Within SevenNet-l3i5 (machine-learned potential), magnesium silicon nitride (MgSiN$_2$) (space group P3m1, #156) (biaxial ε$_∥$ = +1.5%, (0001) plane) is found to have an elastic strain energy of 5.998 meV atom⁻¹ and an average in-plane stress (tensile positive) of 5.559 GPa.
ordered InGa0.5Al0.5O3 (space group Cm) (+1% biaxial strain in the (001) plane) was studied in DFT-PBE, where its elastic strain energy equals 1.209 meV atom⁻¹ and its average in-plane stress (tensile positive) equals 1.629 GPa.
CuAu-ordered Ga$_{0.5}$Al$_{0.5}$N (biaxial ε$_∥$ = +3%, (110) plane) was studied in DFT-PBEsol, where its elastic strain energy equals 14.76 meV atom⁻¹ and its average in-plane stress (tensile positive) equals 7.035 GPa.
Within MACE-MPA-0 (machine-learned potential), AlGa$_2$ScO$_6$ (space group R3, #146) (biaxial ε$_∥$ = -2.25%, (0001) plane) is found to have an elastic strain energy of 14.20 meV atom⁻¹ and an average in-plane stress (tensile positive) of -10.26 GPa.
Within PET-OMat-S (machine-learned potential), CoCuAl5 (space group Cm) (+1% biaxial strain in the (010) plane) is found to have an elastic strain energy of 1.208 meV atom⁻¹ and an average in-plane stress (tensile positive) of 1.375 GPa.
Within r²SCAN+rVV10, platinum disulfide (PtS$_2$) (space group P-3m1, #164) (biaxial ε$_∥$ = -1%, (0001) plane) (remark: doubtful: it relaxed to a cell whose proportions differ from the given one's by over 8%) is found to have an elastic strain energy of 2.496 meV atom⁻¹ and an average in-plane stress (tensile positive) of -2.160 GPa.
Within MACE-MPA-0 (machine-learned potential), rock-salt potassium chloride ((001) in-plane biaxial strain of -3.6%, no out-of-plane cell relaxation) is found to have an elastic strain energy of 12.38 meV atom⁻¹ and an average in-plane stress (tensile positive) of -1.877 GPa.
Within PET-OMat-S (machine-learned potential), NbHfGe$_2$Si$_2$ (space group C2, #5) (-1% strain applied along the [010] axis) is found to have an elastic strain energy of 1.045 meV atom⁻¹ and a uniaxial stress (+ tensile, − compressive) of -2.087 GPa.
zinc-blende germanium carbide (space group F-43m, #216) (biaxial ε$_∥$ = -1%, (001) plane) was studied in MACE-MPA-0 (machine-learned potential), where its elastic strain energy equals 2.268 meV atom⁻¹ and its average in-plane stress (tensile positive) equals -2.949 GPa.
α-LiFeO2-type lithium indium oxide (biaxial ε$_∥$ = +3%, (001) plane) was studied in WC, where its elastic strain energy equals 12.49 meV atom⁻¹ and its average in-plane stress (tensile positive) equals 5.857 GPa.
Ru$_5$NbAl$_4$ (space group P4/m, #83) ([110], [001] shear strain component = +4.5%) was studied in CHGNet 0.3.0 (machine-learned potential), where its elastic strain energy equals 4.016 meV atom⁻¹ and its shear stress τ equals 2.090 GPa.
Within DFT-PBEsol, ordered Hf$_{0.25}$Zr$_{0.75}$O$_2$ (space group P-4m2, #115) (-3% strain applied along the [110] axis) is found to have an elastic strain energy of 13.99 meV atom⁻¹ and a uniaxial stress (+ tensile, − compressive) of -13.31 GPa.